Calculated properties

Calculations on solid-state SbI₃ (R-3 phase, molecular solid, 2 formula units in each primitive cell) with rev-vdW-DF2 (remark: the crystal's bond lengths may be wrong, to judge by measurements) yield a dens. of 4.998 g cm⁻³, a lattice constant a of 7.465 Å, a lattice constant c of 20.754 Å and a lowest optical phonon frequency at q = 0 of 33 cm^-1.
Calculations on the reaction Y* + 3 F* + 2 Sn(acac)2(g) → Y vacancy + YF(acac)2(g) + 2 SnF(acac)(g) at a top Y atom (originally bonded to 8 F) on YF₃(010) (periodic surface cell, 1.66 nm² in area) with RPBE//r2SCAN+rVV10 (remark: r2SCAN+rVV10 missed its lab check on which materials etch) yield an overall reaction energy, normalized per atom removed of 1.63 eV.